| Compound | Symmetry | Case | Functional | Remark | Result |
|---|---|---|---|---|---|
| MoVO5 | Pnma | - | DFT (r2SCAN) | - | bulk modulus K 82 GPa |
| Ni5Ge3 | I4/mmm | - | DFT (r2SCAN) | - | ρ_calc 9.02 g/cc; energy above the convex hull of competing phases 194 meV per atom; cohesive energy 4.44 eV per atom; total DOS at the Fermi energy 0.47 per eV per atom |
| Sn2Co3FeTi2 | Pn-3m | - | DFT (r2SCAN) | - | magnetic moment 0.37 μ_B/atom |
| cubic Sn2K2O3 | - | start: r²SCAN | G0W0 from r2SCAN | - | minimum direct G0W0 band gap (r2SCAN starting point) 2.65 eV; Eg,dir − Eg (G0W0 on r2SCAN) 0.05 eV |
| GaHf2C | P63/mmc | - | DFT (r2SCAN) | - | bulk modulus K 150 GPa |
| BaZn2As2O8 | R-3 | neutral v_O defect | DFT (r2SCAN) | - | total magnetic moment change ΔM upon vacancy formation 0.00 μ_B |
| BiSbO3 | Imma | - | DFT (r2SCAN) | - | formation enthalpy -1.34 eV per atom |
| SnSc2Th2SiC | C2/m | - | DFT (r2SCAN) | - | magnetic moment 0.00 μ_B/atom |
| MoTaTe3I | Pmna | - | r2SCAN+rVV10 | - | vacuum level difference across the freestanding monolayer 0.00 eV |
| MoB6O12 | R-3 | - | r2SCAN+rVV10 | - | shear modulus 26.6 GPa; tensile modulus 55.7 GPa |
| Sr2P7I | P213 | (100)-oriented surface | DFT (r2SCAN) | - | ionization potential 5.16 eV |
| Os2Mn3Si | Immm | NM calculation | DFT (r2SCAN) | - | ρ_calc 13.36 g/cc; cohesive energy 4.89 eV per atom; total DOS at the Fermi energy 1.161 per eV per atom |
| 6R-TaS2 | R3m | - | r2SCAN+rVV10 | the magnetic order is undecided | magnetic moment 0.08 μ_B/atom |
| MoRhYO6 | P21/c | - | hybrid DFT (HSE06) | - | theoretical band gap 2.10 eV |
| In5As3Te2 | P3m1 | - | r2SCAN+rVV10 | - | magnetic moment 0.00 μ_B/atom |
| AlNb4Sb2 | I4/mcm | - | DFT (r2SCAN) | - | shear modulus 79 GPa; tensile modulus 197 GPa |
| Ni4H3 | I4/mmm | (101)-oriented surface | DFT (r2SCAN) | - | work function φ 4.36 eV |
| BaRa2Te3 | P-3m1 | - | the study of doping limits (r2SCAN, against HSE06's band edges) | - | p-type doping limit above the VBM -0.24 eV; n-type doping limit (E_CBM − EF) -1.20 eV; higher of the two doping limits, each measured into the gap from its band edge -0.24 eV |
| IrSc4BiSb4I30 | P1 | - | hybrid DFT (HSE06) | - | theoretical band gap 2.57 eV |
| MgB2C2 | Pmc21 | - | DFT (r2SCAN) | - | formation enthalpy -0.19 eV per atom |
| ordered WTe0.5Se1.5 | P-6m2 | - | r2SCAN+rVV10 | - | mean atomic volume 21.9 Å^3/atom |
| InBO2 | R-3c | - | DFT (r2SCAN) | - | formation enthalpy -1.83 eV per atom |
| Ga2Co5La2 | R-3m | (01-12)-oriented surface | DFT (r2SCAN) | - | specific surface energy 1.38 J/m2 |
| ordered Na0.875Li0.125 | P4/nmm | (111)-oriented surface | DFT (r2SCAN) | - | specific surface energy 0.26 J/m2 |
| GaB4As5 | I-4m2 | - | hybrid DFT (HSE06) | - | theoretical minimum direct band gap 1.08 eV |
| AlAuFe8 | Pmma | - | DFT (r2SCAN) | - | theoretical band gap 0.00 eV |
| CdPt | P213 | (100)-oriented surface | DFT (r2SCAN) | perhaps lowered by a distortion | specific surface energy 0.94 J/m2 |
| Sc7CuO12 | R-3 | neutral v_O defect, under oxygen-rich conditions | DFT (r2SCAN) | - | formation energy 2.43 eV |
| BaTa2O11P2 | R-3m | - | hybrid DFT (HSE06) | - | theoretical minimum direct band gap 4.35 eV; theoretical band gap with SOC 4.27 eV |
| Ru3IrGaGe3 | R3 | (02-21) surface | DFT (r2SCAN) | - | specific surface energy 1.89 J/m2 |
| Be8BCl3F16 | Pmm2 | (100)-oriented surface | DFT (r2SCAN) | - | specific surface energy 0.01 J/m2 |
| Ni5SiBi | I4/mmm | - | DFT (r2SCAN) | - | bulk modulus K 142 GPa |